DFT results

Compound, Theory, Remark, Energy of In in the substitutional position above its ground-state configuration there [eV], Energy of the In_Ru–V_Ru pair relative to the most stable In state there [eV]
In diffusion along the (10-11)[1-210] symmetric tilt grain boundary in hcp Ru, PBEsol, the same calculation in r2SCAN missed its lab check, 0.00, 1.42